DFT results

RbKCdO2 in I4mm, no. 107 (under biaxial strain of -1.5% in the (001) plane) was studied in r2SCAN, where its directionally averaged hole effective mass (harmonic mean) equals 2.042 m0, its median energy of optical transitions equals 5.932 eV, its strain-induced change in total energy equals 1.696 meV per atom and its mean biaxial stress (tension positive) equals -0.678 GPa. CuC2N3 in Pnma (+2% biaxial strain in the (001) plane) was studied in PBEsol (remark: doubtful), where its directionally averaged hole effective mass (harmonic mean) equals 1.065 m0. Ba5N2SeS in Cm, no. 8 (at the lattice parameters of Sr5N2SeS) was studied in HLE17 (remark: doubtful), where its directionally averaged hole effective mass (harmonic mean) equals 1.595 m0. InGa7Se7S in P3m1, no. 156 (under biaxial strain of +1% in the (0001) plane) was studied in rev-vdW-DF2, where its directionally averaged hole effective mass (harmonic mean) equals 0.162 m0, its strain-induced change in total energy equals 1.432 meV per atom and its mean biaxial stress (tension positive) equals 0.994 GPa. Within PBEsol, LiSb3O4Cl2 in Amm2 is found to have a directionally averaged hole effective mass (harmonic mean) of 0.834 m0, a Voigt–Reuss–Hill shear modulus of 27.06 GPa, an isotropic Young's modulus in the Voigt–Reuss–Hill (VRH) scheme of 69.85 GPa, a Poisson's ratio (Voigt–Reuss–Hill average) of 0.291 and a longitudinal acoustic velocity (polycrystalline average) of 4.194 km/s. Within HLE17, Ag2VPO6 in C2/m, no. 12 (under biaxial strain of +1% in the (100) plane) is found to have a directionally averaged hole effective mass (harmonic mean) of 3.744 m0. GaAl4As4Sb in Imm2, no. 44 (under biaxial strain of +1.5% in the (001) plane) was studied in PBEsol, where its directionally averaged hole effective mass (harmonic mean) equals 0.201 m0, its strain-induced change in total energy equals 3.253 meV per atom and its mean biaxial stress (tension positive) equals 1.448 GPa. Within LDA, KTaO3 in Pm-3m (+2% biaxial strain in the (110) plane) (remark: doubtful) is found to have a directionally averaged hole effective mass (harmonic mean) of 1.431 m0. Within LDA, WTeO6 in P3, no. 143 is found to have a directionally averaged hole effective mass (harmonic mean) of 6.023 m0. bismuth antimonate in I4_1/amd, no. 141 was studied in LDA, where its directionally averaged hole effective mass (harmonic mean) equals 0.677 m0. Within PBEsol, In2AlB2N5 in R3m, no. 160 (remark: doubtful) is found to have a directionally averaged hole effective mass (harmonic mean) of 0.479 m0. KCaSbBr2Cl4 in C2 was studied in HSE06 (remark: doubtful), where its directionally averaged hole effective mass (harmonic mean) equals 3.107 m0.